Simulation summary

pyroxene CaGe2O6Zn by r²SCAN -> density 4.82 g/cm³, cohesive energy 4.99 eV/atom
CaTe4Y2 (space group Fd-3m) by r²SCAN+rVV10 -> density 4.55 g/cm³, energy above competing phases 93 meV/atom, cohesive energy 4.64 eV/atom